Simulation summary

| crystal | system | theory | upward displacement of the Mo atom at 119.91 fs [Å] | upward displacement of the Mo atom at 149.33 fs [Å] | upward displacement of the Mo atom at 188.56 fs [Å] |
|---|---|---|---|---|---|
| molybdenum (100) (clean starting surface, added fluorine coverage 10.1 nm⁻²) | recoil ejection of Mo from the surface, kick along the outward normal to the Mo atom, which has 9 Mo-Mo and 2 Mo-F bonds to the surface and lies 1.43 Å below the highest atom, 0.79 nm² cell at 0 K, one trajectory after a recoil of 9.609 eV | r2SCAN molecular dynamics | 3.53 | 4.03 | 4.53 |